Calculated properties

Compound	Space group	System	Method	Remark	Result
tetragonal Hf<sub>2</sub>WIn	P4/mmm, tetragonal	-	vdW-DF3-opt2	-	minimum optical phonon frequency ω<sub>min</sub> at the Γ point (imaginary modes negative) 96.44 cm^-1
trigonal W<sub>2</sub>Si	P-3m1, trigonal	-	BEEF-vdW	-	D(E) averaged from about 0.2 eV below to about 0.2 eV above E<sub>F</sub> 0.694 states/eV per atom; avg. Fermi velocity v<sub>F</sub> 6.066 10⁵ m/s; ħω_p (directional average) 7.305 eV; basal-plane Drude plasma energy ħω_p 6.899 eV; free-carrier plasma energy in the c direction 8.056 eV; (ρλ)_avg over directions 6.408 10⁻¹⁶ Ω m²
orthorhombic MgZn<sub>3</sub>S<sub>4</sub>	Amm2, orthorhombic	-	optB88-vdW	-	V/N 21.7 Å^3/atom
MoRh3Ga2	P4/mmm	-	PET-OMat-S (machine-learned potential)	-	V/N 14.2 Å^3/atom
Ir3PtCu4	P4/mmm	-	DFT-r2SCAN	-	density ρ 16.21 g/cc; ⟨d<sub>NN</sub>⟩ 2.632 angstrom; a-axis length 2.677 angstrom; cell length c 14.67 angstrom; mean radius of the first coordination shell around the copper site 2.760 angstrom
rhombohedral Ag<sub>6</sub>As<sub>2</sub>O<sub>6</sub>SeS	R3, rhombohedral	-	DFT (LDA)	doubtful	one-third of the trace of the high-frequency dielectric tensor 8.302; n<sub>avg</sub> (long-wavelength limit, mean over directions) 2.881
orthorhombic TaNbCo<sub>4</sub>B<sub>4</sub>	Cmmm, orthorhombic	-	r2SCAN-L	-	V/N 9.6 Å^3/atom
CsKBe2Br6	Cm	+0.75% biaxial strain in the (100) plane	DFT-r2SCAN	-	V/N 32.7 Å^3/atom
monoclinic MoAuSe<sub>4</sub>	P2/m, monoclinic	-	HSE03	-	D(E) averaged from about 0.4 eV below to about 0.4 eV above E<sub>F</sub> 0.402 states/eV per atom
trigonal Ba<sub>2</sub>SeH<sub>2</sub>	P-3m1, trigonal	at p = 8 GPa	vdW-DF3-opt2	-	V/N 22.6 Å^3/atom
trigonal MgHgZn<sub>2</sub>Te<sub>4</sub>	P3m1, trigonal	-	DFT-PBEsol	-	ΔH<sub>f</sub> -0.42 eV atom⁻¹
monoclinic In<sub>3</sub>GaTe<sub>2</sub>SeS	Cm, monoclinic	-	rVV10	-	bulk modulus K 24 GPa